{"compound": "c-[C(CH2CH3)(SiH2)CHCHCHCH] adsorbed on CoSi2(111) with Si termination", "method": "rev-vdW-DF2", "maximum Si-H bond length within the adsorbate [Å]": 1.51}
{"compound": "SiH2N(C(CH3)(NCH3))(CH3) adsorbed on the Co(0001) surface", "method": "rev-vdW-DF2", "maximum Si-H bond length within the adsorbate [Å]": 1.68}
{"compound": "SiH3CH2CHCH2 adsorbed on the NiSi (010) facet terminated by nickel and silicon (b axis shortest, c axis longest)", "method": "rev-vdW-DF2", "maximum Si-H bond length within the adsorbate [Å]": 1.74}